Computed values

At the PET-OMAD-S (machine-learned potential) level, Nb4CN3 (R-3m) (+1.5% shear strain between [0001] and [1-100]) shows an energy relative to the unstrained cell of 1.450 meV/atom and a shear stress of 2.793 GPa.
At the SevenNet-l3i5 (machine-learned potential) level, IrNiCu4Ga4 (#99) (under uniaxial strain of -2.25% in the [001] direction) shows an energy relative to the unstrained cell of 1.818 meV/atom and a uniaxial stress, positive in tension of -2.087 GPa.
According to DFT-PBEsol, rock salt lithium chloride (#225) (under uniaxial strain of +1.6% in the [001] direction) has an energy relative to the unstrained cell of 0.571 meV/atom and a uniaxial stress, positive in tension of 0.790 GPa.
According to Stillinger-Weber (force field), ordered HgS0.5Te0.5 (#160) ([11-20] axis strained by +1.5%, remaining dimensions unchanged) has an energy relative to the unstrained cell of 1.381 meV/atom and a uniaxial stress, positive in tension of 1.075 GPa.
According to MACE-MPA-0 (machine-learned potential), ordered InGa0.5Al0.5O3 (#8) ([100]–[010] shear strain: +2.25%) has an energy relative to the unstrained cell of 1.214 meV/atom and a shear stress of 1.379 GPa.
At the MACE-MPA-0 (machine-learned potential) level, ordered Hf0.5Ti0.5N (#12) (+4.5% biaxial (100) strain at constant perpendicular cell length) shows an energy relative to the unstrained cell of 73.63 meV/atom and a mean in-plane stress, positive in tension of 22.59 GPa.
At the rev-vdW-DF2 level, ordered WSe0.25Te1.75 (#156) (under biaxial strain of +1% in the (0001) plane) shows an energy relative to the unstrained cell of 2.387 meV/atom and a mean in-plane stress, positive in tension of 1.556 GPa.
According to MACE-MPA-0 (machine-learned potential), RuCo3Ge2Si2 (#8) (under biaxial strain of -3% in the (001) plane) has an energy relative to the unstrained cell of 15.70 meV/atom and a mean in-plane stress, positive in tension of -5.367 GPa.
According to PET-OMat-S (machine-learned potential), ordered Na0.5Li0.5MgF3 (#38) (under biaxial strain of -2% in the (100) plane) has an energy relative to the unstrained cell of 3.594 meV/atom and a mean in-plane stress, positive in tension of -2.748 GPa.
According to PET-OMAD-S+D3(BJ) (machine-learned potential), ordered CoGe0.5Si0.5 (#4) (under biaxial strain of +3% in the (001) plane) has an energy relative to the unstrained cell of 21.59 meV/atom and a mean in-plane stress, positive in tension of 10.02 GPa.
At the DFT-r2SCAN level, wurtzite beryllium oxide (#186) (under biaxial strain of -0.5% in the (0001) plane) shows an energy relative to the unstrained cell of 0.633 meV/atom and a mean in-plane stress, positive in tension of -2.790 GPa.
At the MACE-MPA-0+D3(BJ) (machine-learned potential) level, LuSi2TaO8 (#82) (+2.4% biaxial (001) strain at constant perpendicular cell length) shows an energy relative to the unstrained cell of 20.06 meV/atom and a mean in-plane stress, positive in tension of 12.95 GPa.
According to MACE-MPA-0 (machine-learned potential), ScTaV2Re2 (#44) ([001]–[010] shear strain: +2.25%) has an energy relative to the unstrained cell of 1.790 meV/atom and a shear stress of 1.558 GPa.
At the DFT-PBEsol level, Ta2Nb2As4SbP3 (Cm) (-1% biaxial strain in the (010) plane) shows an energy relative to the unstrained cell of 4.007 meV/atom and a mean in-plane stress, positive in tension of -3.588 GPa.
At the DFT-PBEsol level, 8H-zinc sulphide (under biaxial strain of -3% in the (0001) plane) shows an energy relative to the unstrained cell of 18.59 meV/atom and a mean in-plane stress, positive in tension of -5.172 GPa.
According to DFT-PBE, ordered Hf0.5Zr0.5O2 (#65) (under biaxial strain of +3% in the (001) plane) has an energy relative to the unstrained cell of 22.81 meV/atom and a mean in-plane stress, positive in tension of 9.121 GPa.
At the r²SCAN+D3(BJ)-ATM level, ordered W0.5Mo0.5SSe (#187) (under biaxial strain of -0.5% in the (0001) plane) shows an energy relative to the unstrained cell of 0.809 meV/atom and a mean in-plane stress, positive in tension of -1.347 GPa.
According to PET-OMat-S (machine-learned potential), Li2Ga (#63) (under biaxial strain of +1% in the (010) plane) has an energy relative to the unstrained cell of 0.518 meV/atom and a mean in-plane stress, positive in tension of 0.534 GPa.
At the rigid-ion Morse (force field) level, rhombohedral BTO (#160) (under uniaxial strain of -2.4% in the [1-100] direction) (remark: doubtful) shows an energy relative to the unstrained cell of 5.827 meV/atom and a uniaxial stress, positive in tension of -6.061 GPa.
According to DFT-PBEsol, ordered Mg0.5Zn0.5GeO3 (#146) (under uniaxial strain of +2.4% in the [11-20] direction) has an energy relative to the unstrained cell of 4.576 meV/atom and a uniaxial stress, positive in tension of 6.468 GPa.
According to GFN1-xTB (tight binding), rock-salt TiC (Fm-3m) (-0.75% biaxial strain in the (001) plane) has an energy relative to the unstrained cell of 1.728 meV/atom and a mean in-plane stress, positive in tension of -3.914 GPa.
At the DFT-PBE level, InAlO3 (#155) (under biaxial strain of -1.5% in the (11-20) plane) shows an energy relative to the unstrained cell of 5.134 meV/atom and a mean in-plane stress, positive in tension of -4.940 GPa.
According to SevenNet-0 (machine-learned potential), TiV2NbO8 (#71) ([100]–[001] shear strain: +2.25%) has an energy relative to the unstrained cell of 1.168 meV/atom and a shear stress of 1.509 GPa.
According to PET-MAD-S 1.6 (machine-learned potential), ordered Mg0.4Cd0.2Hg0.4Te (#119) (under biaxial strain of +1.5% in the (110) plane) has an energy relative to the unstrained cell of 1.520 meV/atom and a mean in-plane stress, positive in tension of 0.480 GPa.